Calculated properties

When the Ti2AlN (0001) (P63/mmc)/CoSi2 (111) (Fm-3m) interface is calculated with r2SCAN+rVV10, the work of separation is 4.76 J/m², the shortest distance across is 2.39 Å and the contact potential is -0.25 eV.

We ran r2SCAN+rVV10 on the CuAl2 (211) (I4/mcm)/Y2GeO5 (20-1) (C2/c) interface (remark: this method failed a lab check: work of separation) and found that its work of separation is 1.19 J/m².

We ran r2SCAN+rVV10 on the Rh2P (110) (Fm-3m)/InS (100) (Pnnm) interface (remark: this method failed a lab check: work of separation) and found that its work of separation is 1.48 J/m².

We ran r2SCAN+rVV10 on I4/mmm BaO2(001) on Fdd2 Ag2O3(010) and found that its work of separation is 0.87 J/m², its shortest distance across is 2.48 Å and its interface dipole is -1.71 eV.